Calculated properties

Within PBEsol on HSE06 geometries, Te on P's site next to interstitial H in zinc-blende GaP in F-43m (charge +1, spin 1/2, about Cs symmetry, nucleus: Te with 4 Ga at 2.62 to 2.66 Å and 1 H at 2.64 Å, part of the defect, 5.98 Å from the atom with the most spin) (remark: this charge is never the stable one; the isotropic part lacks core polarization; in a test radical the isotropic part was over 25% off the all-electron value) is found to have an A_iso(¹²⁵Te) of 5.01 MHz and an anisotropic ¹²⁵Te hyperfine constant b (A∥ = a + 2b) of -6.11 MHz.
Within r2SCAN on HSE06 geometries, Te on O's site in monoclinic ZrO2 in P21/c (charge +1, spin 1/2, on the O site with 3 Zr at a mean 2.09 Å, about C1 symmetry, nucleus: Te with 2 O at 2.40 to 2.64 Å and 4 Zr at 2.60 to 2.96 Å, part of the defect and with the most spin) (remark: this charge is never the stable one; the isotropic part lacks core polarization; in a test radical the isotropic part was over 25% off the all-electron value) is found to have an A_iso(¹²⁵Te) of -59.5 MHz and an anisotropic ¹²⁵Te hyperfine constant b (A∥ = a + 2b) of -674 MHz.